We ran r²SCAN on MgCo2Sn [#139] and found that its ρ_calc is 7.56 g cm⁻³, its cohesive energy is 3.57 eV/atom and its total DOS at the Fermi energy is 0.237 per eV per atom.
We ran GGA-PBE on Gd2CrS4 [#122] and found that its ρ_calc is 4.75 g cm⁻³, its energy above the convex hull of competing phases is 97 meV/atom and its cohesive energy is 4.97 eV/atom.
We ran r2SCAN+U on Cr8O21 [P1] and found that its ρ_calc is 2.70 g cm⁻³ and its energy above the convex hull of competing phases is 71 meV/atom.
When CuSbOS [#31] is calculated with HSE, the net magnetization is 0.00 Bohr magnetons per atom.
We ran r2SCAN+rVV10 on CaNi2GaO6 [#12] and found that its formation energy from the elements is -1.78 eV/atom.
When NaNbV2O8 [#31] is calculated with r2SCAN+rVV10, the bulk modulus K is 64 GPa.
We ran r²SCAN on NaSi2As2 [C2/m] and found that its formation energy from the elements is -0.30 eV/atom.
When RhIrB [#62] is calculated with r²SCAN, the ρ_calc is 14.60 g cm⁻³, the energy above the convex hull of competing phases is 113 meV/atom, the cohesive energy is 6.43 eV/atom and the total DOS at the Fermi energy is 0.86 per eV per atom.
We ran r²SCAN on AgPbF6 [#2] and found that its calculated energy gap is 1.00 eV.
When ScTiPt [Pnma] is calculated with r²SCAN, the formation energy from the elements is -0.97 eV/atom.
When TaRhPt [Pnma] is calculated with r²SCAN, the volume per atom is 15.5 Å^3/atom.
We ran r²SCAN on NaLi3Au2Bi2 [Pm] and found that its net magnetization is 0.00 Bohr magnetons per atom.
We ran r²SCAN on Rb2MoF5 [P4/mmm] and found that its net magnetization is 0.00 Bohr magnetons per atom.
We ran r2SCAN+U on Fe7O9F3 [#1] and found that its energy above the convex hull of competing phases is 26 meV/atom.
We ran r2SCAN+rVV10 on Ba2BiH [Pnma] and found that its ρ_calc is 6.38 g cm⁻³, its energy above the convex hull of competing phases is 24 meV/atom and its cohesive energy is 3.36 eV/atom.
When LaO(O2) [#63] is calculated with r²SCAN, the formation energy from the elements is -2.30 eV/atom.